DFT results

Compound; Symmetry; Theory; Remark; Formation energy per atom [eV/atom]; measured
O4OsZn; P2/c; r²SCAN; -; -1.18; -
CaMg2Sb2; P-3m1; PBEsol; -; -0.72; -
antiperovskite CInSc3; Pm-3m; PBEsol; -; -0.73; -
niccolite (nickel monoarsenide); -; PBEsol; -; -0.33; formation enthalpy = -72 kJ/mol (hexagonal, 298 K)
Heusler AlFe2V; -; PBEsol; -; -0.48; -
CN2Ti4; I4/mmm; PBEsol; doubtful; -1.45; -
Ge2Si2TaW; P4/mmm; PBE; -; -0.21; -
AlBPSb; P3m1; rSCAN; -; -0.17; -
Cu2Sn; I4/mmm; PET-MAD-S 1.6 (machine-learned potential); -; 0.13; -
SnCdSe2; R-3m; LDA; -; -0.44; -
HfN4Nb3; P-6m2; PBEsol; -; -1.44; -
Mo2TaW; Fm-3m; PBEsol; -; -0.14; -
ordered In0.75Ga0.25Sb; P-43m; PBEsol; -; -0.07; -
Li2CuGe; F-43m; MS2; doubtful: it includes the strain energy of another functional's geometry; -0.31; -
NTiZr; P4/nmm; SevenNet-l3i5 (machine-learned potential); -; -1.20; -
ordered Cd0.5Hg0.5S0.5Se0.5; P3m1; r²SCAN+D3(BJ); -; -0.51; -
WSiC2; P3m1; PET-MAD-S 1.6 (machine-learned potential); -; 0.16; -
ordered ZnS0.5Se0.5; P3m1; revTPSS; doubtful: it includes the strain energy of another functional's geometry; -0.67; -
TaSiC2; R3m; LAK; doubtful: it includes the strain energy of another functional's geometry; 0.03; -
AlCo2Ta; P4/mmm; LDA; -; -0.48; -
Al3Ba2Ge3H3Sr; R3; SCAN; doubtful: it includes the strain energy of another functional's geometry; -0.61; -
ZnSe; Fm-3m; r²SCAN+D3(BJ); -; -0.54; ZnSe (F-43m): formation enthalpy = -163 kJ/mol (298 K)
Hf2MgB6; R-3m; PBEsol; -; -0.72; -
ordered Hf0.5Zr0.25Ti0.25N; P4mm; r²SCAN; -; -1.89; -
ordered Ba0.5Sr0.5Cd2As2; C2/m; LDA; doubtful: it includes the strain energy of another functional's geometry; -0.66; -
CoIr2Ti; P4mm; PW91; doubtful: it includes the strain energy of another functional's geometry; -0.22; -
Cd2HgSeTe2; I-4m2; PBEsol; -; -0.33; -
InAg2Sb; P-6m2; optB88-vdW; -; 0.05; -
ordered CsI0.75Cl0.25; Im-3m; PBEsol; -; -1.76; -
HgZn2S2Te; P3m1; PBE; -; -0.43; -
AgAlCu2; P-6m2; r²SCAN; -; 0.22; -
N2NbRu; P-6m2; AM05; -; -0.12; -